## GeTiO3 [Pm-3m]
mBJ results
calculated min. direct gap: 2.767 eV

## LiLuO2 [R-3m]
PBE0@PBE results
calculated min. direct gap: 7.542 eV

## spinel MgIn2O4 [Fd-3m], at 1.5 GPa
HSE06@PBE results
calculated min. direct gap: 3.515 eV

## ScGaO3 [R3c], -1% biaxial strain in the (0001) plane
r²SCAN results
calculated min. direct gap: 4.301 eV

## wurtzite MgO [P63mc], +1.12% shear strain between [1-100] and [11-20]
HSE06@PBE results
calculated min. direct gap: 5.070 eV
experiment: unstrained MgO (Fm-3m): band gap 7.77 eV

## GeTiO4 [P-4m2]
B3LYP results
calculated min. direct gap: 4.032 eV

## cubic perovskite YAlO3
GW (G₀W₀@PBE) results
calculated min. direct gap: 5.254 eV

## Ca4PBiO [I4mm], +1% biaxial strain in the (100) plane, other dimensions held
optB88-vdW results
calculated min. direct gap: 1.237 eV